Within HSE06 ΔSCF on r2SCAN geometries, an In atom (with a share of the trapped electrons; neighbours O at 2.11, 2.15, 2.29 and 2.42 Å; nearest metal Zn at 2.61 Å; 2.18 Å from the defect) at an O vacancy holding one H (charge -1; as H on metal; the missing O was bonded to 1 In, 1 Ga and 1 Zn; nearest metals Zn at 1.5 Å, Ga at 1.9 Å, In at 2.2 Å, Zn at 2.7 Å and In at 3.1 Å) in low-density amorphous structure of InGaZnO4 at 5.24 grams per cubic centimetre (remark: not checked against measurements; a learned potential made the glass; metals trap two of the electrons, and in HSE06 such forms are almost never as stable as charge +1; without the cell's charged background, about 0.2 eV higher per unit of positive charge) is found to have an In 3d core-level binding energy shift relative to the In average in the defect-free film of -0.38 eV.